Simulation summary

With r²SCAN, we obtain for the (110) surface of Cu5Ag (space group P4/mmm, No. 123) a surface energy σ of 1.4 J m-2.
With r²SCAN, we obtain for the (10-1) surface of EuGd2Te4 (space group P2/m, No. 10) a surface energy σ of 0.4 J m-2.
Calculations on the (210) surface of SrOsO3 (space group Pnma) with r²SCAN yield a surface energy σ of 1.3 J m-2.
Calculations on the (114) surface of KBaCu2Te4 (space group I4mm, No. 107) with r2SCAN+rVV10 yield a surface energy σ of 0.5 J m-2.
With r²SCAN, we obtain for the (21-30) surface of MnAl2Si (space group P63/mmc, No. 194) a surface energy σ of 1.5 J m-2.
Calculations on the (110) surface of Y5GeS4 (space group I4/m, No. 87) with r²SCAN yield a surface energy σ of 1.0 J m-2.
With r²SCAN, we obtain for the (010) surface of Ca3Cu4Zn4 (space group Immm) (remark: perhaps lowered by a distortion) a surface energy σ of 0.8 J m-2.
Calculations on the (30-31) surface of ZrRh6Ge4 (space group P-6m2, No. 187) with r²SCAN yield a surface energy σ of 1.7 J m-2.
With r²SCAN, we obtain for the (20-1) surface of Pr2Ni (space group C2/m) a surface energy σ of 0.6 J m-2.
With r²SCAN, we obtain for the (10-10) surface of InZr3N2 (space group P63/mmc, No. 194) a surface energy σ of 1.6 J m-2.
Calculations on the (112) surface of TiVW2 (space group Immm, No. 71) with r²SCAN yield a surface energy σ of 2.8 J m-2.
With r²SCAN, we obtain for the (100) surface of Sr4SnN4 (space group P21/c, No. 14) a surface energy σ of 0.9 J m-2.
With r²SCAN, we obtain for the (110) surface of Cs3BP2 (space group C2/c, No. 15) a surface energy σ of 0.2 J m-2.
With r²SCAN, we obtain for the (103) surface of Ag4Zn3 (space group I4/mmm) a surface energy σ of 1.1 J m-2.
With r²SCAN, we obtain for the (021) surface of CaOs2Al10 (space group Cmcm) a surface energy σ of 1.5 J m-2.
With r2SCAN+rVV10, we obtain for the (100) surface of La3SnO (space group Pm-3m, No. 221) a surface energy σ of 1.0 J m-2.